Computed values

Within HSE06, O interstitial near the amorphous HfO2/amorphous In2O3 interface (in amorphous In2O3, 6.8 Å away from interface 1, relaxed coordination 1 × In + 2 × O in charge state +2 and 4 × In in charge state -2) (remark: one site in one model; one charge is only metastable; the glass itself may hold the carrier; includes a wider rearrangement of the stack; the defect moves or rebonds away from this site; not converged with the cell's size; its depth differs with its charge; this method missed its lab check) is found to have a (0/-1) charge transition level above the a-In2O3 VBM of 2.91 eV, an E_CBM(a-In2O3) − ε(0/-1) of -0.88 eV, a (0/-1) charge transition level above the a-HfO2 VBM of 3.15 eV and an E_CBM(a-HfO2) − ε(0/-1) of 2.41 eV.
Within r2SCAN+rVV10, initially bare (110)-oriented rutile GeO2 after replacement of 5.6 × 10¹⁴ O atoms/cm² with 2 Cl per atom removed (1.07 nm² surface cell) (remark: a rebuilt layer, which a real surface needn't reach; from a provisional projection; sensitive to the slab's thickness) is found to have a mean ICOHP per Cl-Ge bond, added Cl with 1 Ge neighbors of -7.12 eV and a mean Cl-Ge bond order (ICOBI) for added Cl bonded to 1 Ge of 0.90.
Within r2SCAN+rVV10 on rescaled r2SCAN geometries, argon trapped by the silicon vacancy in iridium silicide IrSi (Pnma) (remark: not checked against measurements; the small cell strains the interstitial, raising its energy) is found to have a log10 of the vacancy concentration per host atom required to trap 50% of the Ar at 100 °C of -47.6, a log10 of the vacancy concentration per host atom required to trap 50% of the Ar at 400 °C of -26.5 and a log10 of the vacancy concentration per host atom required to trap 50% of the Ar at 800 °C of -16.8.
The band of the antisymmetric C-H stretch of CH3 bonded to Si (6 modes per cell) at the reacting site before the step O-SiMe3* + InMe3 → O-InMe2* + SiMe4 (earlier: SiMe3(NMe2) binds at O-H and loses NMe2 as HNMe2) on low-cristobalite SiO2(101) (single-silanol coverage: 4.9 nm⁻²) (cell area 1.6 nm²) was studied in r2SCAN+rVV10 (remark: not checked against measurements), where its absolute IR intensity A per cell (E-field perpendicular to the surface) equals 16 km/mol.
A B atom (in BH2; bonded to 2 H, and to O of the surface) of reacted B2H6 (split into BH2 (on Hf and O) and BH4 (on Hf)) on bare monoclinic HfO2(001) (coverage 0.95 per nm²) was studied in r2SCAN+rVV10 (remark: the surface is metastable, as it has a lower form; other products may be lower), where its smallest bonded B–H distance equals 1.19 Å, its largest bonded B–H distance equals 1.23 Å, its distance from adsorbate B to the bonded surface O atom equals 1.35 Å and its z − z(top heavy atom of the adsorbate-free surface) equals 1.3 Å.
gaseous GeCl(NMe2)2 (name: chlorobis(dimethylamido)germanium) was studied in binary-encounter-Bethe (BEB) theory on G0W0 levels//ωB97X-D3(BJ) (remark: not checked against measurements), where its 8 eV total electron ionisation (EI) cross-section equals 0.00404 Å², its 10 eV total electron ionisation (EI) cross-section equals 0.530 Å², its 12 eV total electron ionisation (EI) cross-section equals 1.52 Å², its 15 eV total electron ionisation (EI) cross-section equals 4.09 Å², its 20 eV total electron ionisation (EI) cross-section equals 9.56 Å² and its 30 eV total electron ionisation (EI) cross-section equals 17.3 Å².
The (B_Ga–Vac_Ga) defect complex in zinc blende GaAs (charge 0, spin 3/2, about Cs symmetry, nucleus: B with 4 As at 2.13 to 2.16 Å, part of the defect, 2.13 Å from the atom with the most spin) was studied in r2SCAN on HSE06 geometries (remark: the ground state is unsure; in a test radical the isotropic part was over 25% off the all-electron value), where its isotropic ¹¹B hyperfine coupling constant equals -1.34 MHz and its A_dip(¹¹B) (A∥ = A_iso + 2A_dip) equals 0.53 MHz.
Within PBEsol on r2SCAN geometries, the Bi_Ta defect in tantalum carbide TaC (Fm-3m) (rich limits from the elemental reference phases or the onset of spontaneous vacancy formation, neglecting secondary compound phases) (remark: not checked against measurements) is found to have a Bi impurity formation energy in the Ta-rich limit, referenced to bulk Bi of 6.86 eV and a Bi impurity formation energy in the C-rich limit, referenced to bulk Bi of 6.43 eV.
The Fe_Ti defect in rutile TiO2 (P42/mnm) (M_tot = 3 μ_B at q = +1, M_tot = 4 μ_B at q = 0) was studied in HSE06 + one-dimensional multiphonon theory (remark: one charge is never the lowest (negative U); the spin is unsure; a lower electronic state was found; depends on the cell's size; the host also self-traps holes; other routes probably dominate; such values missed their lab check badly, and real capture can be far faster), where its hole capture cross-section σ_p at 300 K via direct multiphonon emission, defect charge q = 0 before capture equals 8.4e-19 cm², its hole capture cross-section σ_p at 150 K via direct multiphonon emission, defect charge q = 0 before capture equals 1.9e-19 cm², its hole capture cross-section σ_p at 450 K via direct multiphonon emission, defect charge q = 0 before capture equals 1.7e-18 cm², its direct multiphonon rate coefficient for hole capture at T = 300 K into the defect with initial charge q = 0 equals 6e-12 cm³/s and its thermal activation energy of σ_p near 300 K, hole capture by the defect in charge state 0 equals 0.05 eV.
Within PBEsol on r2SCAN geometries, a single interstitial Mn atom in a-HfSiO4 (E_F = E_g/2 above the VBM) (remark: not checked against measurements; a learned potential made the glass) is found to have a thermodynamically stable charge state of 2 e.
Within r2SCAN + T-matrix and Boltzmann transport, the Mn_Zn defect in zinc indium gallium oxide ZnInGaO4 (R3m) (modeled as ordered, net defect charge +3 e, 2S = 2, defects at 1 × 10²⁶ m⁻³, scattering by free carriers omitted) (remark: this method missed its lab check on dopants that give free carriers; leaves out scattering by the defect's spin or reorientation; the real, disordered material conducts heat much less well) is found to have a mean phonon-defect scattering rate at 0.5 THz (mass perturbation only) of 0.00014 ns⁻¹, a mean phonon-defect scattering rate at 1 THz (mass perturbation only) of 0.0024 ns⁻¹, a mean phonon-defect scattering rate at 1.5 THz (mass perturbation only) of 0.014 ns⁻¹, a mean phonon-defect scattering rate at 2 THz (mass perturbation only) of 0.056 ns⁻¹, a mean phonon-defect scattering rate at 3 THz (mass perturbation only) of 0.71 ns⁻¹ and a mean phonon-defect scattering rate at 4 THz (mass perturbation only) of 2.7 ns⁻¹.
Within HSE06, V_Si near the interface of SiO2 on strain-relaxed Si0.25Ge0.75(001) (1.0 Å into the Si0.25Ge0.75 from interface 1, at a site bonded to 1 Ge + 1 O + 2 Si) (remark: one site in one model; shallow levels aren't counted; a nearby site is lower; a lower state of another sort isn't counted; includes a wider rearrangement of the stack; its rebonding leaves an atom further out short of a bond) is found to have a thermodynamically stable charge state for E_F at the Si0.25Ge0.75 valence band maximum of 0.00 e and a lowest-energy charge state with the Fermi level at the Si0.25Ge0.75 CBM of -2 e.
the gas-phase oxidative addition Rh(MeCp) + HBr → RhH(MeCp)Br was studied in PBE0-D3(BJ)//ωB97X-D3(BJ) (remark: the same calculation in ωB97M-V missed its lab check on transition metals' reaction enthalpies), where its Δ_rH(298 K) equals -223.4 kJ mol⁻¹.
Within HISS, Ir on Zr's site in monoclinic ZrO2 (P21/c) (net spin 1 μB at charge -2 and 0 μB at charge -3) (remark: one charge is never the lowest (negative U)) is found to have an offset ΔQ of the potential energy curve minima for charge states -2 and -3 of 3.04 amu^½ Å and a maximum atomic displacement between charge states -2 and -3 of 0.17 Å.
the 180° domain wall on (21-30) in wurtzite AgI (an IDB* with a kink every 2½ cells, whose step moves those kinks, at +3% biaxial strain across the polar axis) was studied in HSE06 on r2SCAN+rVV10 geometries (remark: not checked against measurements; the functionals may have ended in unlike forms of the wall), where its wall energy equals 75.2 mJ/m².
Within DD-PBE0 on r2SCAN geometries, a single interstitial K atom in a-Ta3N5 (E_F = E_g/2 above the VBM) (remark: not checked against measurements; a learned potential made the glass) is found to have a thermodynamically stable charge state of 1 e.
Within CCSD(T)//ωB97X-D3(BJ), O-atom loss on electron ionization of gaseous OsOF4 (products: OsF4⁺ + O + 2 e⁻) (remark: not checked against measurements; some of this molecule's thresholds have a large triples correction; a ground state's spin is unsure) is found to have a 0 K thermochemical threshold energy of 16.11 eV.
An O atom (neighbours Zn at 2.02 Å (which has 4 O), Zn at 2.02 Å (4 O), Zn at 2.05 Å (4 O), In at 2.15 Å (5 O); 1.66 Å from the defect) at an O vacancy (charge +2; the missing O was bonded to 1 In and 3 Zn; nearest metals Zn at 1.8 Å, In at 2.5 Å, Zn at 2.5 Å, Zn at 2.6 Å and In at 3.3 Å) in indium zinc oxide (amorphous, 1 In per 2 Zn) was studied in LAK on r2SCAN geometries (remark: such values missed their lab check; a learned potential made the glass; includes a lasting rearrangement of the glass), where its C_Q (e²qQ/h) of ¹⁷O equals -2.75 MHz and its electric field gradient asymmetry parameter equals 0.63.
interstitial H near the interface of GeO2 on Ge(110) (1.3 Å into the amorphous GeO2 from interface 2, bonded to 1 O at charge +1, bonded to 1 O at charge -1, Fermi level at the VBM of Ge, against H2 molecules) was studied in r²SCAN (remark: one site in one model; its rebonding leaves an atom further out short of a bond; the H stays a proton, with its electrons on the stack's own atoms; not checked against measurements), where its E^f (q = 0) equals 0.73 eV.
Within r²SCAN, a Zn atom (with a share of the trapped electrons; neighbours O at 1.96, 2.03 and 2.24 Å; nearest metal Zn at 2.52 Å; 1.94 Å from the defect) at an O vacancy holding one H (charge -1; as H on metal; the missing O was bonded to 1 In and 3 Zn; nearest metals Zn at 1.7 Å, Zn at 1.9 Å, In at 2.1 Å, Zn at 2.6 Å and Zn at 2.9 Å) in indium zinc oxide (amorphous, 1 In per 5 Zn) (remark: not checked against measurements; a learned potential made the glass; it may ionize in a larger cell; metals trap two of the electrons, and in HSE06 such forms are almost never as stable as charge +1; without the cell's charged background, about 0.2 eV higher per unit of positive charge; with the core hole its sign may differ) is found to have a Zn 1s XPS binding energy shift (initial-state approximation) referenced to the mean of all Zn sites in the defect-free film of 0.41 eV and a defect-induced initial-state shift in the Zn 1s binding energy of the same atom of 0.35 eV.
Within r2SCAN ΔSCF on r2SCAN+rVV10 geometries, a surface Pt atom (bonded to 9 Pt, and to F of the adsorbate; 0.1 Å above the adsorbate-free surface's top heavy atom; one of 2 alike) beside reacted F2 (split into 2 × F (on Pt)) on Pt(111) (clean surface) (coverage = 0.94/nm2) (remark: its lab check passed, but had no case like this; other products may be lower) is found to have an E_B(Pt 4f7/2) (E_F = 0, calibrated to one experimental line) of 71.53 eV, a ΔE_B(Pt 4f7/2) relative to the substrate line of 0.47 eV, an initial-state contribution to the Pt 4f7/2 core-level shift relative to the substrate peak of 0.36 eV and a final-state term of ΔE_B(Pt 4f7/2) relative to the substrate peak of 0.11 eV.
Within HSE06 on r2SCAN geometries, an O atom (bonded to 4 Zn; 2.84 Å from the defect) at interstitial H (charge -1; as H on metal; nearest metals Zn at 1.6 Å, Zn at 1.7 Å, Zn at 2.7 Å, Zn at 2.9 Å and Zn at 3.0 Å) in gallium zinc oxide (amorphous, 1 Ga per 5 Zn) (remark: such values missed their lab check; a learned potential made the glass; usually not the lowest form at this charge; includes a lasting rearrangement of the glass) is found to have a C_Q (e²qQ/h) of ¹⁷O of 3.10 MHz.
Within r²SCAN, an H atom (neighbours Zn at 1.59 Å (which has 3 O), In at 1.86 Å (4 O); nearest O at 2.27 and 2.51 Å) at an O vacancy with one H 2.9 Å away (charge 0; as H on metal; the missing O was bonded to 3 In and 1 Zn; the metals nearest to the vacant site are In at 2.1 Å, In at 2.2 Å, Zn at 2.3 Å, In at 2.3 Å and In at 3.6 Å) in In-Ga-Zn oxide (amorphous, 4:1:1 metal atomic ratio) (remark: a learned potential made the glass; it may ionize in a larger cell; this form is never the stable one in HSE06) is found to have a s-like net spin within the atom's PAW radius of 0.008 electrons.
gaseous Si(GeH3)(NMe2)3 (name: tris(dimethylamino)(germyl)silane) was studied in ωB97M-V//ωB97X-D3(BJ), where its N 2p component of the MO emptied upon vertical ionization equals 62 %, its H 1s component of the MO emptied upon vertical ionization equals 16 %, its Ge 4p component of the MO emptied upon vertical ionization equals 11 % and its √⟨r²⟩ of the orbital emptied upon vertical ionization equals 2.4 Å.